Q: What does MACE-MPA-0 (machine-learned potential) give for rhombohedral Bi1 Li2 Nb1 O6 [R3, No. 146] ((0001) biaxial strain, ε = +3.6%)?
A: The energy relative to the unstrained cell is 14.89 meV/atom and the mean in-plane stress, positive in tension is 4.978 GPa.

Q: What does PBEsol+D3 give for Al4Se3S [P3m1] (-0.5% biaxial strain in the (0001) plane)?
A: The energy relative to the unstrained cell is 0.439 meV/atom and the mean in-plane stress, positive in tension is -0.610 GPa.

Q: What does WC give for tetragonal Nb1 O6 Sc1 Sr2 [I4/m, No. 87] (+3% [100] uniaxial strain)?
A: The energy relative to the unstrained cell is 7.639 meV/atom and the uniaxial stress, positive in tension is 6.242 GPa.

Task: estimate the GFN1-xTB (tight binding) result for FeSi-type CoSi ((001) biaxial strain, ε = -0.5%).
Answer: energy relative to the unstrained cell 0.616 meV/atom and mean in-plane stress, positive in tension -1.769 GPa

Task: estimate the DFT (PBEsol) result for wurtzite BN (+1% [0001] uniaxial strain).
Answer: energy relative to the unstrained cell 1.768 meV/atom and uniaxial stress, positive in tension 10.09 GPa

Task: estimate the DFT (PBEsol) result for NbP [I41md] (-1.5% biaxial strain in the (110) plane).
Answer: energy relative to the unstrained cell 10.75 meV/atom and mean in-plane stress, positive in tension -7.571 GPa

Task: estimate the CHGNet 0.3.0 (machine-learned potential) result for tetragonal Al1 Nb1 O8 Zr2 [I-4, No. 82] (-3% [001] uniaxial strain).
Answer: energy relative to the unstrained cell 6.868 meV/atom and uniaxial stress, positive in tension -6.502 GPa

Q: What does SevenNet-0 (machine-learned potential) give for Ti3VO8 [C2/m] (+3% uniaxial strain along [010], other dimensions held)?
A: The energy relative to the unstrained cell is 10.57 meV/atom and the uniaxial stress, positive in tension is 10.21 GPa.